First-principles data

formula & symmetry & system & measured & method & remark & result \\
\hline
Zn$_2$AuInS$_4$ & R$\bar{3}$m, No. 166 & S monovacancy & - & the study of a defect in DD-RSH-CAM (with r2SCAN's lattice and size correction) & - & defect's acceptor level by DD-RSH-CAM, above the valence-band top 3.21 eV \\
Ca3(AsO4)2 & R-3c & - & Ca3(AsO4)2 (R3c): formation enthalpy = -3330.5 kJ/mol, or -2.6553 eV/atom (298 K) & r2SCAN & - & energy of formation -2.46 eV/atom \\
AcC$_9$ & P$\bar{3}$m1, No. 164 & - & - & r2SCAN+D4 & - & net moment 0.00 μB/atom \\
FeAl$_2$SiN$_4$ & Pmn2$_1$, No. 31 & - & - & r2SCAN & - & density 3.86 g/cm³; energy above competing phases 57 meV/atom; cohesive energy 5.62 eV/atom \\
Pd$_3$As$_2$Se$_4$ & Pbca, No. 61 & - & - & PBEsol & - & energy of formation -0.36 eV/atom \\
CdIn$_2$SnN$_4$ & Pc, No. 7 & - & - & r2SCAN+rVV10 & - & energy of formation -0.04 eV/atom \\
Ni$_3$Pt$_8$Cu & P$\bar{3}$m1, No. 164 & (0001) surface plane & - & r2SCAN & - & adsorption energy of F by r2SCAN 0.85 eV \\
CaHf$_2$O$_5$ & Cmcm, No. 63 & - & - & r2SCAN & - & calculated band gap 5.33 eV \\
Ac$_3$SiS$_2$ & Pmma, No. 51 & - & - & r2SCAN & - & energy of formation -1.81 eV/atom \\
Ca$_8$W$_7$TeO$_{32}$ & P$\bar{4}$, No. 81 & - & - & HSE06 & - & calculated band gap with spin-orbit coupling 5.10 eV \\
Ni$_5$Ga$_2$P & Cmmm, No. 65 & - & - & r2SCAN & - & net moment 0.00 μB/atom \\
Cs$_5$Rb$_{10}$Cu$_{15}$SbO$_4$(AsO$_4$)$_9$ & Cm, No. 8 & - & - & HSE06 & - & calculated band gap with spin-orbit coupling 3.23 eV \\
ordered Ba$_{0.5}$Ca$_{5.5}$Si$_2$Se$_5$ & P2$_1$/m, No. 11 & - & - & r2SCAN & - & energy of formation -1.85 eV/atom \\
PtTi$_{15}$O$_{32}$ & Fmmm, No. 69 & neutral O monovacancy, O-rich conditions & - & r2SCAN & - & defect formation energy 2.72 eV \\
Tl4PbTe3 & I4/mcm & interstitial H & - & r2SCAN+rVV10 & may include the filling of a band & binding energy of one added H atom -1.31 eV \\
calcite-type indium(III) borate & - & - & - & r2SCAN+rVV10, without spin-orbit coupling, over all directions & - & mean electron mass 0.45 m_e \\
CaCoPt5Sb & P4/mmm & (112) surface & - & r2SCAN & on (112), O next to Ca and Pt, H to Pt & energy of H2O's fragments side by side in r2SCAN -1.06 eV \\
cubic inverse perovskite Ba$_3$SbN & - & - & - & r2SCAN & - & net moment 0.00 μB/atom \\
Pr$_2$IrAg & P2$_1$/m, No. 11 & - & - & r2SCAN & - & energy of formation -0.52 eV/atom \\
Co$_5$Pt$_4$ & I4/mmm, No. 139 & (105) surface plane & - & r2SCAN & - & work function 4.87 eV \\
Ti4AlSnB3N & P-6m2 & - & - & r2SCAN & - & shear modulus 129 GPa; Young's modulus 307 GPa \\
Na$_2$Nb$_3$O$_6$ & P6$_3$/mcm, No. 193 & - & - & r2SCAN & - & bulk modulus 129 GPa \\
BiAlO$_4$ & P2/c, No. 13 & - & - & r2SCAN & - & density 7.64 g/cm³; cohesive energy 4.75 eV/atom \\
ScMn2 & Cmcm & - & - & r2SCAN & - & energy of formation -0.13 eV/atom \\
Ba$_3$O$_2$(O$_2$) & I4mm, No. 107 & - & - & r2SCAN & - & energy of formation -2.45 eV/atom \\
Re$_3$I$_5$Cl$_4$ & P2$_1$/m, No. 11 & - & - & r2SCAN & - & energy of formation -0.45 eV/atom \\
Cu$_2$ZnSiO$_4$ & Pc, No. 7 & - & - & r2SCANh & - & calculated least direct gap 1.40 eV; density 5.30 g/cm³; energy above competing phases 126 meV/atom \\
TiMoCrAl$_2$C$_2$ & R3m, No. 160 & - & - & r2SCAN & - & shear modulus 107 GPa; Young's modulus 265 GPa \\
SrCaMgGeSiO$_7$ & P2$_1$, No. 4 & (001) surface plane & - & r2SCAN+rVV10 & - & semilocal ionisation energy 3.94 eV; semilocal electron affinity -0.69 eV \\
HoPdSb & F-43m & - & - & r2SCAN & - & density 9.34 g/cm³; energy above competing phases -159 meV/atom \\
Zn$_{14}$AuHf$_{13}$O$_{42}$ & P1, No. 1 & compare: mixture & - & LDA & - & volume in LDA 11.12 Å³ per atom; formation energy in LDA -2.734 eV per atom; largest moment on an atom in LDA 0.32 μB \\
Fe$_9$O$_{10}$ & P$\bar{1}$, No. 2 & - & Fe0.9O (alloy, Fm-3m): saturation magnetisation = 0.251 T (298 K, anomalous ferromagnetic-like off-stoichiometric sputtered film, antiferromagnetic in bulk, SQUID magnetometry) & r2SCAN+U & - & largest atomic moment 3.63 μB; magnetisation 0.00 T; lead of parallel spins over the best other order -92 meV per magnetic atom \\